* bare W(110) surface, surface W atom (bonded to 10 W, and to Cl and Al of the adsorbate; 0.1 Å above the adsorbate-free surface's top heavy atom) beside the adsorbed product of the step AlCl3 → AlCl2* + Cl*, coverage 0.88 per nm²: r2SCAN+rVV10 (remark: the product may have lower forms) d$_{min}$(W–W) 2.74 Å, maximum W–W bond length 3.21 Å, distance from surface W to the bonded Cl atom of the adsorbate 2.55 Å, distance from surface W to the bonded Al atom of the adsorbate 2.88 Å